Computed values

- bare (0001)-oriented β-Si3N4 surface, surface Si atom (bonded to 3 N, and to Cl of the adsorbate; 0.3 Å below the adsorbate-free surface's top heavy atom) beside intact adsorbed AlMe2Cl, surface coverage 0.67 nm⁻²: r²SCAN+rVV10 (remark: the surface is metastable, as it has a lower form; at best metastable, as a reacted form is lower) shortest Si–N bond 1.68 Å, longest Si-N bond distance 1.76 Å, Si(surface)-Cl(adsorbate) bond distance 2.19 Å